DFT results

KInOSe (Pmm2)
functional: PBE+D3(BJ)
E_f: -1.09 eV per atom

α-Cr
functional: PBEsol
cell length a: 2.812 Å
density ρ: 7.765 g/cm³
average nearest-neighbor distance: 2.435 Å
average distance from Cr to its 8 nearest neighbors: 2.435 Å
experiment: a = 2.884 Å (bcc, X-ray diffraction), density = 7.19 g/cm³ (at STP)

Bi₂SeTe₂, 2D form
functional: HSE06@PBE
calculated band gap E_g: 1.55 eV

PbSnSTe (P4/mmm)
functional: LDA
density ρ: 7.125 g/cm³
average nearest-neighbor distance: 3.030 Å
cell length a: 4.321 Å
c-axis lattice parameter: 6.061 Å
average distance from S to its 6 nearest neighbors: 3.047 Å

orthorhombic Sr₂Ca₂As₂O (Cmm2, #35), 2 + 2 superlattice
functional: PBEsol
harmonic mean of the directional hole effective masses: 0.340 m₀

rhombohedral La₂CF (R3̄m, #166)
functional: PET-MAD-S 1.6 (machine-learned potential)
Voigt–Reuss–Hill shear modulus: 48.18 GPa
Young's modulus (Voigt–Reuss–Hill average): 117.5 GPa
elastic stiffness c11: 141.0 GPa
elastic stiffness c12: 41.45 GPa
elastic stiffness c13: 38.56 GPa
elastic stiffness c33: 113.7 GPa

monoclinic ordered NiPdSi₀.₅Ge₁.₅ (Pm, #6), 2 + 2 superlattice
functional: r²SCAN
average distance from Ni to its 10 nearest neighbors: 2.583 Å
average distance from Pd to its 10 nearest neighbors: 2.695 Å

GaAlNAs (P3m1)
functional: SevenNet-l3i5 (machine-learned potential)
E_f: -0.25 eV per atom